{"formula": "m-ZrO2 (001) slab in vacuum (P21/c, 6 cation layers)", "case": "H2O uptake: 3 per 27 Å² per face", "xc": "r2SCAN+rVV10", "remark": "not checked against measurements", "energy above the monoclinic bulk (space group P21/c), with H2O referenced to the free molecule at 0 K [meV per cation]": -146.2}
{"formula": "T-phase (P42/nmc) Hf0.5Zr0.5O2 (001) film with 4 layers of metal ions and vacuum on both sides", "case": "hkl relative to a 3.6 Å × 3.6 Å × 5.2 Å cell, alternating Hf and Zr cation planes, each surface covered with 2 H2O per 26 Å² cell", "xc": "PBEsol on r2SCAN+rVV10 geometries", "remark": "not checked against measurements; it may have no barrier to the lower form; only metastable", "energy above the monoclinic bulk (space group P21/c), with H2O referenced to the free molecule at 0 K [meV per cation]": 54.2}
{"formula": "a free-standing (101) film of 3 cation layers cut from tetragonal (P42/nmc) HfO2", "case": "indexed on a 3.6 × 3.6 × 5.2 Å cell, with 4 H2O taken up on each face per 45 Å² cell", "xc": "r2SCAN on r2SCAN+rVV10 geometries", "remark": "not checked against measurements; it may have no barrier to the lower form; only metastable", "energy above the monoclinic bulk (space group P21/c), with H2O referenced to the free molecule at 0 K [meV per cation]": -4.7}